DFT results

We ran hybrid DFT (HSE06) on O vacancy in the vicinity of the a-SiO<sub>2</sub>/a-Al<sub>2</sub>O<sub>3</sub> interface (a-SiO<sub>2</sub> side, 4.5 Å from interface 2, site with 2 Si nearest neighbors) (remark: one site in one model; a metastable level; this method missed its lab check) and found that its thermodynamic transition level ε(+1/0) relative to the valence band maximum of amorphous Al<sub>2</sub>O<sub>3</sub> is 2.93 eV, its thermodynamic transition level (+1/0), energy below the conduction band minimum of amorphous Al<sub>2</sub>O<sub>3</sub> is 2.51 eV, its thermodynamic transition level ε(+1/0) relative to the valence band maximum of amorphous SiO<sub>2</sub> is 3.42 eV and its thermodynamic transition level (+1/0), energy below the conduction band minimum of amorphous SiO<sub>2</sub> is 4.05 eV.